DFT results

In4BiSb3 (space group P-43m), +2.4% [001] uniaxial strain | optB88-vdW | volume: 38 Å³/atom
Y2TiNiCu2Al3 (space group Amm2) | GGA-PBEsol | elastic Debye temperature: 307.7 K